[evGW0] Li4GeSiO6 [Pmn21]: calculated electronic band gap = 8.29 eV
[HSE06] α-LiUO2(AsO4) [P-1]: calculated electronic band gap = 4.56 eV
[r2SCAN+U] Ba4Fe3Cr(SO4)8 [P1]: calculated electronic band gap = 2.56 eV
[HSE06] SbB7O12 [P1]: calculated electronic band gap = 6.21 eV
[DD-r2SCANH with spin-orbit coupling] KNaB2Te2O10 [Pna21]: calculated electronic band gap = 6.15 eV
[HSE06] BiO(NO3) [P21/m]: calculated electronic band gap = 3.92 eV
[HSE06] HgW2S4 [P-3m1]: calculated electronic band gap = 0.27 eV
[r2SCAN] Nb3Cu2Sn2 [P4/mmm]: calculated electronic band gap = 0.00 eV
[HSE06+D3] Zn3Ga8O3N8HF [Pmn21]: calculated electronic band gap = 2.41 eV
[HSE06] PbGeO4 [Pbcn]: calculated electronic band gap = 1.25 eV
[HSE06] K2Ba2Te3 [P4/nmm]: calculated electronic band gap = 2.46 eV
[r2SCAN] TiTa2Nb2Ni14Te [I-4m2]: calculated electronic band gap = 0.00 eV
[HSE06] MgInAsTe [Pca21]: calculated electronic band gap = 1.83 eV
[r2SCAN+rVV10] KCu9 [P-3]: calculated electronic band gap = 0.00 eV
[r2SCAN+rVV10] Bi6Hf9Te16 [P-3]: calculated electronic band gap = 0.00 eV
[r2SCAN] Ca2Pt4Ge3 [Cmce]: calculated electronic band gap = 0.00 eV
[GW (G₀W₀@r2SCAN)] KScSe2 [R-3m], start: r²SCAN: calculated electronic band gap = 3.03 eV
[HSE06] GaS [P-3c1]: calculated electronic band gap = 2.56 eV [expt.: GaS (P63/mmc): band gap = 2.5 eV]
[HSE06] K2ZnZrSeS3 [Cm]: calculated electronic band gap = 1.30 eV
[r2SCAN+rVV10] Be3PON3 [Cmc21]: calculated electronic band gap = 6.14 eV
[HSE06] CsHfReN4 [P-3]: calculated electronic band gap = 2.84 eV
[r2SCANh] Cd3Zn4Al4Se12 [P1]: calculated electronic band gap = 2.89 eV
[HSE06] Ba2SrBeO4 [P-3c1]: calculated electronic band gap = 4.42 eV
[HSE06] UN [R-3m]: calculated electronic band gap = 0.00 eV [expt.: UN (Fm-3m): band gap = 0 eV (a metal, no gap)]